- Si(111) surface with 2/3 ML Cl and 1/3 ML NC at a strain of +2%: GGA-PBEsol grafting energy -0.528 eV per site
- Ge(111) surface with 2/3 ML of F and 1/3 ML of Sb at a strain of +0.7%: VASP (PBE) grafting energy -0.407 eV per site
- Si(111) surface with 2/3 ML of H and 1/3 ML of Cl at a strain of +0.5%: GGA-PBEsol grafting energy -0.233 eV per site
- 1:1:1 H/I/SH-terminated Si(111) surface (ε = −2.5%): GGA-PBEsol grafting energy -0.380 eV per site
- CN/F/N-terminated 3C-SiC(111) (C face, θ = 1/3 each, ε = −0.5%): VASP (PBE) grafting energy 0.310 eV per site
- mixed H/SH-terminated diamond (111) surface (H:SH = 2:1): GGA-PBEsol grafting energy 0.284 eV per site
- ⅔ F + ⅓ Br on the Si face of 3C-SiC(111): GGA-PBEsol grafting energy -0.919 eV per site
- C-face 3C-SiC(111) terminated with 2/3 N and 1/3 CH3 under +1% strain: GGA-PBEsol grafting energy -0.353 eV per site
- +0.5% strained Ge(111) with a mixed 2:1 CH3/H termination: VASP (PBE) grafting energy 0.323 eV per site
- ⅔ CN + ⅓ P on the C face of 3C-SiC(111) at −3% strain: VASP (PBE) grafting energy 0.568 eV per site, ionisation potential 9.84 eV, electron affinity 8.73 eV
- Si-terminated 3C-SiC(111) surface fully covered with H, I and OLi in a 1:1:1 ratio (ε = −0.5%): GGA-PBEsol grafting energy -0.826 eV per site
- ⅓ Cl + ⅓ H + ⅓ NH2 on the Si face of 3C-SiC(111): our DFT code (LDA) grafting energy -0.429 eV per site, ionisation potential 5.68 eV, electron affinity 4.36 eV
- F/diamond(111) at a strain of −1%: our DFT code (LDA) grafting energy 1.16 eV per site, ionisation potential 8.05 eV, electron affinity 3.90 eV
- 1:1:1 Br/Cl/OH-terminated Si(111) surface (ε = −1.5%): VASP (PBE) grafting energy -0.569 eV per site, ionisation potential 5.23 eV, electron affinity 4.80 eV
- ⅓ H + ⅓ NC + ⅓ OH on the Si face of 3C-SiC(111): VASP (PBE) grafting energy -0.413 eV per site, ionisation potential 7.55 eV, electron affinity 6.20 eV
- ⅔ P + ⅓ CF3 on Si(111) at +3% strain: GGA-PBEsol grafting energy 0.416 eV per site
- ⅓ F + ⅓ H + ⅓ NC on diamond (111) at −1% strain: our DFT code (LDA) grafting energy 0.663 eV per site, ionisation potential 8.84 eV, electron affinity 4.69 eV